r²SCAN+rVV10 run on Sr single atom + V_S(top) in free-standing 1H-WS₂ monolayer, adsorbed from above finished: closest Sr–S distance = 3.24 angstrom